Computed values

TlNa2Bi (Pmmn, no. 59)
functional: PBEsol
bulk elastic modulus: 24 GPa